Computed values

Within PBEsol, cubic MnRhTe (#216) is found to have a cell volume per atom of 18.5 Å³/atom.